Calculated properties

Within r2SCAN+rVV10, the reaction Si2H6(g) → Si2H5* + H* (dissociative adsorption) at the two atoms of one dimer (bare Ge and bare Ge) on clean Ge$_{0.875}$Sn$_{0.125}$(001)-(2×1) strained to Ge (−1.9%) (lateral cell area of 2.56 nm²) (remark: one random arrangement of the alloy) is found to have a R(Si-Ge) in the transition-state geometry, new bond of 2.76 Å, a R(H-Ge) in the transition-state geometry, new bond of 1.65 Å, a d(Si–H) at the TS (bond cleaved) of 1.80 Å and a lower bound on the TS imaginary frequency of 206 1/cm.
Within r2SCAN+rVV10, the reaction SiHCl3(g) → SiHCl2* + Cl* (dissociative adsorption; SiHCl2 goes to the Ge adatom and Cl to the Ge rest atom) at an adatom and the nearest rest atom (bare Ge and bare Ge) on clean Ge(111)-2x2, adatom model (lateral cell area of 1.66 nm²) is found to have a R(Si-Ge) in the transition-state geometry, new bond of 2.71 Å, a R(Cl-Ge) in the transition-state geometry, new bond of 2.77 Å, a d(Si–Cl) at the TS (bond cleaved) of 2.26 Å and a lower bound on the TS imaginary frequency of 158 1/cm.